First-principles data

| Formula | Symmetry | Functional | Result |
|---|---|---|---|
| PdHfF6 | P-31c, #163 | r²SCAN | sizes of spin moments (with spin-orbit coupling, Pd) 1.46 μB |
| Tl2Cu2PuS4 | C2/m, #12 | r²SCAN | sizes of spin moments (with spin-orbit coupling, Pu) 3.90 μB |
| RbCuIrBr6 | C2 | r2SCAN+rVV10 | sizes of spin moments (with spin-orbit coupling, Cu) 0.47 μB; net spin moment (with spin-orbit coupling) 0.96 μB per formula unit |
| CrPd15Sn4 | P4/mmm, #123 | r²SCAN | sizes of spin moments (with spin-orbit coupling, Cr) 3.38 μB |
| Rh2SbO6 | P42/mnm, #136 | r²SCAN | sizes of spin moments (with spin-orbit coupling, Rh) 0.26 μB; net spin moment (with spin-orbit coupling) 0.98 μB per formula unit |
| Mn2Co2RhPtAl2 | P-4m2, #115 | r²SCAN | sizes of spin moments (with spin-orbit coupling, Mn) 3.46 μB; sizes of spin moments (with spin-orbit coupling, Co) 1.30 μB; sizes of spin moments (with spin-orbit coupling, Rh) 0.25 μB; sizes of spin moments (with spin-orbit coupling, Pt) 0.19 μB; net spin moment (with spin-orbit coupling) 9.27 μB per formula unit |
| Tl3AgPu2Se6 | C2/m, #12 | r2SCAN+rVV10 | sizes of spin moments (with spin-orbit coupling, Pu) 4.09 μB |
| Ag4Mn3Te8 | R-3m, #166 | r2SCAN+rVV10 | sizes of spin moments (with spin-orbit coupling, Mn) 3.96 μB; net spin moment (with spin-orbit coupling) 10.80 μB per formula unit |